First-principles data

SrPd₄O₈ (R-3m) | PBEsol+U | static permittivity 10
BiB₂O₄(OH) (P3₁) | DFT-r2SCAN | largest Pockels coefficient 7.16 pm/V | largest n3r 55.8 pm/V | largest n3r over the permittivity along the field 2.95 pm/V
KNdSiS₄ (P2₁) | r2SCAN+rVV10 and r2SCAN (remark: signs depend on the cell's orientation) | piezoelectric strain coefficient (d34) -4.9 pC/N | piezoelectric strain coefficient (d36) 2.4 pC/N
tetragonal double perovskite Cs₂AgAuCl₆ | r2SCAN and r2SCAN+rVV10 | electronic permittivity 8.82 | ionic permittivity 2.90 | refractive index 2.97 | birefringence 1.406 | reflectance below the gap 0.246 | electronic polarisability 49.1 Å³ per formula unit
Ca3MoO6 (P21/c) | DFT-r2SCAN | highest phonon frequency 785 cm-1 | mean phonon frequency 334 cm-1 | Debye temperature of the mean phonon frequency 642 K | widest phonon gap 34 cm-1 | zero point energy 62.2 meV/atom | isochoric specific heat at 298 K 0.630 J/(g K)
AgTaF₆ (P4₂/mcm) | DFT-HSE06 | electronic permittivity 2.34 | refractive index 1.53 | birefringence 0.004 | reflectance below the gap 0.044 | electronic polarisability 8.65 Å³ per formula unit
CaBi2MnO6 (R3) | DFT-HSE06 | electronic permittivity 5.88 | refractive index 2.42 | birefringence 0.071 | reflectance below the gap 0.173 | electronic polarisability 19.8 Å³ per formula unit
La₂Ti₂O₅Se₂ (C2/m), temp. 300 K | DFT-r2SCAN | median speed (heat carriers along the worst direction) 2.2 km/s | median lifetime (heat carriers along the worst direction) 33 ps
Hf3GeO8 (I-42m) | DFT-r2SCAN (remark: without LO-TO splitting) | top optical phonon 772 cm-1
LiBaPO₄ (P31c), temp. 300 K | DFT-r2SCAN | frequency below which heat is carried (50%) 61 cm-1 | frequency below which heat is carried (90%) 236 cm-1
Ba₄MgSi₂N₆ (Fddd) | DFT-r2SCAN | mean on site force constant (Ba) 91 N/m | mean on site force constant (Mg) 144 N/m | mean on site force constant (Si) 496 N/m | mean on site force constant (N) 219 N/m
SrMgZn₂F₈ (Cmmm) | DFT-r2SCAN (remark: has imaginary modes) | most imaginary phonon frequency -49 cm-1 | highest phonon frequency 571 cm-1 | highest longitudinal phonon frequency at gamma 571 cm-1